First-principles data

Calculations on tetragonal Mg₃₀NiO₃₂Ti (P4/mmm, #123) with r2SCAN+U yield an electron density of states mass of 11 m_e, an effective density of conduction states at 300 K of 8.9e+20 per cm³, a distance to the next conduction band of its spin of 0.00 eV, a distance to the conduction bottom of the other spin of 0.44 eV, a hole mass of 2.4 m_e and a hole density of states mass of 4.4 m_e.

Calculations on orthorhombic B₃CaCrO₇ (Cmme, #67) with r2SCAN+U yield an electron density of states mass of 2.2 m_e, an effective density of conduction states at 300 K of 8.5e+19 per cm³, a distance to the next conduction band of its spin of 0.53 eV, a distance to the conduction bottom of the other spin of 0.83 eV, a hole mass of 3.6 m_e and a hole density of states mass of 2.0 m_e.

With r2SCAN meta-GGA, we obtain for tetragonal BiCaLaO₆Sr (P4̄n2, #118) an electron density of states mass of 0.60 m_e, an effective density of conduction states at 300 K of 1.2e+19 per cm³, a distance to the next conduction band of 0.48 eV, a hole mass of 4.5 m_e, a hole density of states mass of 14 m_e and an effective density of valence states at 300 K of 1.3e+21 per cm³.

With r2SCAN meta-GGA, we obtain for monoclinic Ca₂GaO₆Ru (P2₁/c, #14) an electron density of states mass of 3.4 m_e, an effective density of conduction states at 300 K of 1.6e+20 per cm³, a distance to the next conduction band of its spin of 0.04 eV, a hole mass of 2.3 m_e, a hole density of states mass of 2.2 m_e and an effective density of valence states at 300 K of 8.4e+19 per cm³.

Calculations on NaCeP2S6 (P-1) with r2SCAN meta-GGA yield an electron density of states mass of 19 m_e, an effective density of conduction states at 300 K of 2.1e+21 per cm³, a distance to the next conduction band of its spin of 0.00 eV, a distance to the conduction bottom of the other spin of 0.73 eV, a hole density of states mass of 16 m_e and an effective density of valence states at 300 K of 1.6e+21 per cm³.

Calculations on NaHoSe2 (R-3m) with r2SCAN+rVV10 yield an electron density of states mass of 1.3 m_e, an effective density of conduction states at 300 K of 3.7e+19 per cm³, a distance to the next conduction band of 2.45 eV, a hole mass of 0.73 m_e, a hole density of states mass of 1.4 m_e and an effective density of valence states at 300 K of 4.3e+19 per cm³.

Calculations on hexagonal Cl₂Eu₇H₁₂ (P6̄, #174) with r2SCAN meta-GGA yield an electron density of states mass of 3.1 m_e, an effective density of conduction states at 300 K of 1.4e+20 per cm³, a distance to the next conduction band of its spin of 0.03 eV, a distance to the conduction bottom of the other spin of 0.65 eV, a hole density of states mass of 49 m_e and an effective density of valence states at 300 K of 8.7e+21 per cm³.

Calculations on monoclinic Cs₃Hg₂RbSn₂ (Pm, #6) with r2SCAN meta-GGA yield an electron density of states mass of 0.98 m_e, an effective density of conduction states at 300 K of 2.4e+19 per cm³, a distance to the next conduction band of 0.57 eV, a hole mass of 1.5 m_e, a hole density of states mass of 1.9 m_e and an effective density of valence states at 300 K of 6.4e+19 per cm³.